{"formula": "ZnInGaO₄", "sg": "R3m", "case": "nitrogen at the oxygen position, ordered model, (3 Ga + 1 Zn)-coordinated O site, neutral, 1 unpaired electron, averaged over directions", "xc": "r²SCAN + T-matrix and Boltzmann transport", "remark": "this method missed its lab check; leaves out scattering by the defect's spin or reorientation; the real, disordered material conducts heat much less well", "κL at 300 K with 1 × 10¹⁷ defects/cm³ [W m-1 K-1]": 24.8, "κL at 300 K with 1 × 10¹⁸ defects/cm³ [W m-1 K-1]": 24.8, "lattice thermal conductivity at 300 K for a defect concentration of 1 × 10¹⁹ cm⁻³ [W m-1 K-1]": 24.7, "κL at 300 K with 1 × 10²⁰ defects/cm³ [W m-1 K-1]": 24.3, "κ_lat(300 K) at a defect concentration of 1×10²¹ cm⁻³ [W m-1 K-1]": 21.4}
{"formula": "formation of [Al(C₆H₄NO₂)(H₂O)₄]²⁺ and 2 H₂O from [Al(H₂O)₆]³⁺ and C₆H₄NO₂⁻ in aqueous solution", "case": "ligand, in any protonation state: picolinate", "xc": "LC-ωPBE-D3(BJ)/SMD//B3LYP-D4 with no outer waters", "remark": "the same calculation in ωB97M-V/SMD missed its lab check; the method's mean absolute error on like measurements is 8.8 log units", "binding constant expressed as log10 K at 25 °C": 18.7}
{"formula": "sinoite (Si₂ON₂)", "case": "platinum at the silicon position", "xc": "HSE06", "remark": "spin-orbit coupling matters here, and is left out; less sure for a partly filled d or f shell; the host's gap may be too narrow", "(2−/3−) triple acceptor level above the valence band [eV]": 4.58, "(2−/3−) triple acceptor level below the conduction band [eV]": 2.02, "(3−/4−) transition level above the valence band [eV]": 5.60, "(3−/4−) transition level below the conduction band [eV]": 1.00}
{"formula": "the gas-phase dissociative electron attachment e⁻ + MoEtCl → MoEt + Cl⁻", "xc": "r²SCAN-D4//ωB97X-D3(BJ)", "remark": "not checked against measurements", "reaction threshold energy from thermochemistry at 0 K [eV]": 0.83}
{"formula": "wurtzite Ga₀.₇₅Sc₀.₂₅N:O with 12.5% anion-site substitution and 4.17% of cation sites vacant for charge compensation", "case": "stress-free, one quasi-random Ga34Sc12N42O6 cell, lowest unconstrained path found for polarization reversal in 48 formula units", "xc": "r²SCAN", "remark": "not checked against measurements", "energy barrier for polarization reversal [meV per formula unit]": 77.5}
{"formula": "a-In–Ga–Zn–O with cation ratio In:Ga:Zn = 1:1:2", "case": "In atom (bonded to 4 O and 1 H; to 5 O without the defect; 2.30 Å from the defect) at an O vacancy holding one H (charge +1; as H on metal; the missing O was bonded to 2 In and 2 Zn; nearest metals Zn at 1.8 Å, In at 2.1 Å, In at 2.3 Å, Zn at 2.5 Å and In at 3.1 Å)", "xc": "HSE06 on r²SCAN geometries", "remark": "such values missed their lab check, which had only other elements; a learned potential made the glass", "¹¹⁵In quadrupolar coupling constant C_Q [MHz]": -292}
{"formula": "fragmentation of adsorbed SiBr₃N(CH₃)₂ into N(CH₃)₂ and SiBr₃ adspecies on Si-terminated t-MoSi₂(112)", "xc": "RPBE//rev-vdW-DF2", "remark": "not checked against measurements", "energy of reaction with all species adsorbed separately [eV]": -1.41}
{"formula": "acetic acid adsorbed on hydroxylated bixbyite Y2O3(111), with 3.1 bridging OH per nm²", "case": "coverage 0.52 per nm², reacted: split into C2H3O2 (on Y) and H (on O), 1 O-H bond opened", "xc": "rev-vdW-DF2//r²SCAN+rVV10", "remark": "not checked against measurements; other products may be lower", "reactive adsorption energy from the gas (negative if exothermic) [eV]": -2.45}